Calculated properties

With r²SCAN+rVV10, we obtain for Sb3Te2S2 (C2/m) a density of 5.52 g/cm³, an energy above competing phases of 119 meV/atom, a cohesive energy of 2.89 eV/atom and a states at Fermi level of 0.24 per eV per atom. Calculations on TiZr2O6 (P4_2/mnm) with r²SCAN yield a density of 5.01 g/cm³, an energy above competing phases of 66 meV/atom and a cohesive energy of 7.22 eV/atom.